Calculated properties

Ga13Pb2Al10N25 (space group P1, #1), closely spaced dopants by PET-OMat-S (machine-learned potential) -> interaction energy of the pair (negative for attraction) 0.638 eV
In7PbO12 (space group P-1, #2), two solute atoms far from each other by DFT (PBEsol) (remark: doubtful) -> interaction energy of the pair (negative for attraction) -0.126 eV
Hf10MoGe5 (space group C2/m, #12), closely spaced dopants by r2SCAN meta-GGA (remark: doubtful) -> interaction energy of the pair (negative for attraction) -0.559 eV
Cs6Pt3CP5 (space group P1, #1), two solute atoms far from each other by B3LYP (remark: doubtful: it includes the strain energy of another functional's geometry) -> interaction energy of the pair (negative for attraction) 0.035 eV
Hg5BiTe6 (space group P1), close pair by SCAN+rVV10 (remark: doubtful: it includes the strain energy of another functional's geometry) -> interaction energy of the pair (negative for attraction) -0.303 eV
Ta3Mo3S5NSe6, sheet, close pair by r²SCAN+SOC (remark: doubtful: it includes the strain energy of another functional's geometry) -> interaction energy of the pair (negative for attraction) -0.754 eV
LiHg11Se6Te6 (space group Cm, #8), closely spaced dopants by HSE06 hybrid DFT (remark: doubtful: it includes the strain energy of another functional's geometry) -> interaction energy of the pair (negative for attraction) 0.267 eV
Mn8Al7As (space group Cmmm, #65), pair arrangement: intermediate by r2SCAN meta-GGA (remark: doubtful) -> interaction energy of the pair (negative for attraction) -0.026 eV
LuCd8S9 (space group Cm, #8), closely spaced dopants by HSE06 hybrid DFT (remark: doubtful: it includes the strain energy of another functional's geometry) -> interaction energy of the pair (negative for attraction) 0.553 eV
Li5PbNb2O8 (space group P2, #3), closely spaced dopants by DFT (PBEsol) (remark: doubtful: a label or description may not fit the structure that was computed) -> interaction energy of the pair (negative for attraction) -2.333 eV
Ba7ZrCa4Au4 (space group Imm2), far pair by HSE06 hybrid DFT (remark: doubtful: it includes the strain energy of another functional's geometry) -> interaction energy of the pair (negative for attraction) -0.135 eV
IrPt11Ag4 (space group Ama2, #40), two solute atoms far from each other by HSE06 hybrid DFT (remark: doubtful: it includes the strain energy of another functional's geometry) -> interaction energy of the pair (negative for attraction) 0.042 eV
Mg5SbZn3S9 (space group P1, #1), two solute atoms far from each other by DFT (PBEsol) (remark: doubtful: the cell, or its vacuum, may be too small for this result) -> interaction energy of the pair (negative for attraction) -0.220 eV
Ru8PtRh3 (space group P1, #1), closely spaced dopants by TM (remark: doubtful: it includes the strain energy of another functional's geometry) -> interaction energy of the pair (negative for attraction) -0.024 eV
Cs4Tl2Rh2BrCl11 (space group P4mm, #99), two solute atoms far from each other by r²SCAN+SOC (remark: doubtful: it includes the strain energy of another functional's geometry) -> interaction energy of the pair (negative for attraction) 0.040 eV
Ni7RhAl8 (space group I4/mmm), close pair by r2SCAN meta-GGA (remark: doubtful) -> interaction energy of the pair (negative for attraction) -0.014 eV
Nb10LiGa7 (space group Cm, #8), two solute atoms far from each other by HSE06 hybrid DFT (remark: doubtful: it includes the strain energy of another functional's geometry) -> interaction energy of the pair (negative for attraction) -1.147 eV
AuSi7C8 (space group Cm, #8), closely spaced dopants by N12 -> interaction energy of the pair (negative for attraction) -1.434 eV
ScTa5Nb10C8 (space group Pm), close pair by CHGNet 0.3.0 (machine-learned potential) -> interaction energy of the pair (negative for attraction) 0.156 eV
La6Pd9Au3Si2Sb10 (space group P1), middle pair by r2SCAN meta-GGA (remark: doubtful: the reference from which the result counts may be unsound) -> interaction energy of the pair (negative for attraction) -0.156 eV
Fe5CoNi2 (space group P2/m), far pair by HSE06 hybrid DFT (remark: doubtful: it includes the strain energy of another functional's geometry) -> interaction energy of the pair (negative for attraction) 0.155 eV
Zr8ZnO9 (space group P1, #1), pair arrangement: intermediate by HSE06 hybrid DFT (remark: doubtful: it includes the strain energy of another functional's geometry) -> interaction energy of the pair (negative for attraction) -0.224 eV
Rb2Sr4Bi2O9F (space group Cm, #8), two solute atoms far from each other by r²SCAN+D4 (remark: doubtful: the cells may differ in a second way, such as a distortion that only some of them made, so their differences needn't come from the stated change) -> interaction energy of the pair (negative for attraction) -1.688 eV
Mg6W3O14N (space group Cm), middle pair by HSE06 hybrid DFT (remark: doubtful: two programs disagree under PBEsol) -> interaction energy of the pair (negative for attraction) -1.137 eV
Ca2La2Ag8Si7Ge (space group I4/mmm, #139), closely spaced dopants by HSE06 hybrid DFT (remark: doubtful: it includes the strain energy of another functional's geometry) -> interaction energy of the pair (negative for attraction) -0.023 eV
Nb8ReN9 (space group Cm, #8), closely spaced dopants by r2SCAN meta-GGA (remark: doubtful) -> interaction energy of the pair (negative for attraction) 0.795 eV
W2Mo2Si6GeC9 (space group Pm, #6), closely spaced dopants by DFT (PBEsol) (remark: doubtful: the cell's symmetry or starting geometry may have kept it from a lower structure) -> interaction energy of the pair (negative for attraction) -0.953 eV
Zn2Au10Ga9Sb9 (space group P3), far pair by HSE06 hybrid DFT (remark: doubtful: it includes the strain energy of another functional's geometry) -> interaction energy of the pair (negative for attraction) -0.183 eV
Ta2Mo2SSe6I (space group Pm, #6), closely spaced dopants by MS0 (remark: doubtful: it includes the strain energy of another functional's geometry) -> interaction energy of the pair (negative for attraction) 0.257 eV
MgGa5AlN2P5 (space group P1, #1), closely spaced dopants by DFT (PBEsol) (remark: doubtful) -> interaction energy of the pair (negative for attraction) 0.020 eV
ScAg3As2O7N (space group P1), middle pair by DFT (PBEsol) (remark: doubtful: the reference from which the result counts may be unsound) -> interaction energy of the pair (negative for attraction) -1.130 eV
Cd9SnSe8 (space group R3m), far pair by CHGNet 0.3.0 (machine-learned potential) -> interaction energy of the pair (negative for attraction) 0.014 eV